First-principles data

When a Ga atom (neighbours O at 1.78, 1.89, 2.00 and 2.02 Å; nearest metal Ga at 2.83 Å; 1.67 Å from the defect) at an O vacancy (charge +1; the missing O was bonded to 1 In and 2 Ga; nearest metals Ga at 1.5 Å, Ga at 1.7 Å, In at 2.4 Å, In at 3.4 Å and In at 3.7 Å) in melt-quenched amorphous InGaZnO4 (quench rate 270 K/ps) is calculated with LAK on r²SCAN geometries (remark: not checked against measurements; a learned potential made the glass; the isotropic part lacks core polarization; this form is never the stable one in HSE06), the ⁶⁹Ga isotropic HFC constant is 715 MHz, the ⁶⁹Ga hyperfine tensor principal component with the smallest absolute value is 673 MHz, the ⁶⁹Ga hyperfine tensor eigenvalue of second-largest magnitude is 675 MHz and the largest-magnitude principal value of the ⁶⁹Ga hyperfine tensor is 797 MHz.
We ran LAK on r²SCAN geometries on a Ga atom (neighbours O at 1.81, 1.85, 1.87 and 1.96 Å; nearest metal Ga at 2.80 Å; 4.53 Å from the defect) at an O vacancy (charge +1; the missing O was bonded to 3 Ga; nearest metals Ga at 1.7 Å, Ga at 2.3 Å, Ga at 3.1 Å, Ga at 3.3 Å and Ga at 3.6 Å) in amorphous Ga2O3 (remark: not checked against measurements; a learned potential made the glass; the isotropic part lacks core polarization; this form is never the stable one in HSE06) and found that its ⁶⁹Ga isotropic HFC constant is 35.1 MHz, its ⁶⁹Ga hyperfine tensor principal component with the smallest absolute value is 31.3 MHz, its ⁶⁹Ga hyperfine tensor eigenvalue of second-largest magnitude is 31.6 MHz and its largest-magnitude principal value of the ⁶⁹Ga hyperfine tensor is 42.6 MHz.